First-principles data

CrPtPdNi [Cmmm]; DFT-PBE; theoretical density: 12.42 g/cm3; ⟨dNN⟩: 2.598 Å; a: 7.380 Å; unit-cell edge length b: 10.83 Å; cell length c: 2.758 Å; average distance from the Cr site to its 12 nearest neighbors: 2.674 Å
GaAlN2 [P-4m2]; DFT-PBEsol; computed energy gap: 2.71 eV